DFT results

Q: What does GGA-PBEsol give for Ni1 O6 Sb2 Sr1 (#146) (on the lattice of SrPdSb2O6)?
A: The conduction-band effective mass is 1.97 m_e.